Simulation summary

At the HSE06 level, a film, in (010) orientation, of Ba₅ZnIn₂ (film thickness ~7 Å, plane indexed on the ordered lattice) shows a computed band gap of 0.00 eV.